Computed values

| formula | space group | case | method | volumetric strain [%] |
|---|---|---|---|---|
| HfSe6Te2Zr3 | P3m1, trigonal | under 4.5 GPa | r2SCAN+D3(BJ) | -9.809 |
| Pb4SnSe2Te3 | R3m | at 4 GPa | DFT-HSE06 | -7.219 |
| ordered Sn2.5Si0.5C2 | R3m, rhombohedral | under 8 GPa | r2SCAN+rVV10 | -8.126 |
| Co4FeV3 | I4/mmm, tetragonal | under 7.5 GPa | DFT-PBEsol | -2.785 |
| PbRu2S6 | P-31m, trigonal | under 2 GPa | DFT-r2SCAN | -2.018 |
| Hg2SnS2Te | I4/mmm | at 3 GPa | DFT-r2SCAN | -5.015 |
| Al3Pt2 | P63/mmc, hexagonal | under 3 GPa | DFT-r2SCAN | -1.986 |
| GeSb2Se2Te2 | R-3m, rhombohedral | under 0.5 GPa | DFT-r2SCAN | -0.904 |
| AlCu2Ga5Ir2Ni2 | I4mm, tetragonal | under 8 GPa | DFT-r2SCAN | -4.035 |
| PtSe6SnTi | P312, trigonal | under 6 GPa | r2SCAN+rVV10 | -12.54 |
| Nd2MnReSn2 | P-4m2 | at 1.5 GPa | DFT-PBEsol | -2.177 |
| S2Se2Sn5Te | R3m, rhombohedral | under 0.5 GPa | DFT-PBEsol | -0.867 |
| BiCrTe2 | R-3m, rhombohedral | under 3 GPa | DFT-PBEsol | -6.373 |
| nitronium nitrate (N2O5) | - | under 1 GPa | HSE06+D3 | -4.305 |
| HfTiPt9In | I4/mmm | at 8 GPa | DFT-r2SCAN | -3.026 |
| Co4Rh | I4/m, tetragonal | under 16 GPa | DFT-PBEsol | -6.260 |